Simulation summary

cuprite Cu2O, interstitial H, charge +1 | r²SCAN (remark: such values missed their lab check, which had only other elements) | initial-state Cu 2p binding-energy shift from the perfect crystal (mean over 2 atoms 3.5 Å from the defect's centre): 0.40 eV | initial-state Cu 2p binding-energy shift from the perfect crystal (one atom 3.9 Å from the defect's centre): 0.55 eV | initial-state Cu 2p binding-energy shift from the perfect crystal (one atom 4.9 Å from the defect's centre): 0.55 eV | initial-state Cu 2p binding-energy shift from the perfect crystal (one atom 5.6 Å from the defect's centre): 0.55 eV
isolated Pd⁰–Hf⁰ atom pair, lowest electronic state found, head-on collision, by centre-of-mass energy | scalar-relativistic Hartree-Fock (remark: not checked against measurements) | distance of closest approach (at 300 eV): 0.944 Å | distance of closest approach (at 1000 eV): 0.717 Å | distance of closest approach (at 3000 eV): 0.529 Å
amorphous 1:1:2 indium-gallium-zinc oxide, O atom (bonded to 2 In and 1 Ga; 2.83 Å from the defect) at interstitial H (charge -1; as H on metal; nearest metals Ga at 1.6 Å, Zn at 2.1 Å, Ga at 2.6 Å, Zn at 2.7 Å and Ga at 3.1 Å) | LAK on r2SCAN geometries (remark: such values missed their lab check; a learned potential made the glass; usually not the lowest form at this charge) | quadrupole coupling C_Q of ¹⁷O: 4.81 MHz
amorphous InZnO_x (In/Zn = 1/5), In atom (bonded to 6 O; 3.44 Å from the defect) at interstitial H (charge -1; as a hydroxyl; nearest metals Zn at 2.3 Å, Zn at 2.3 Å, Zn at 2.6 Å, Zn at 2.7 Å and Zn at 2.9 Å) | r²SCAN (remark: not checked against measurements; a learned potential made the glass; it may ionize in a larger cell; metals trap two of the electrons, and in HSE06 such forms are almost never as stable as charge +1; without the cell's charged background, about 0.2 eV higher per unit of positive charge; with the core hole its sign may differ) | initial-state In 1s binding-energy shift (relative to its element's mean in the defect-free film): 0.15 eV | initial-state In 1s binding-energy shift (relative to the same atom without the defect): 0.09 eV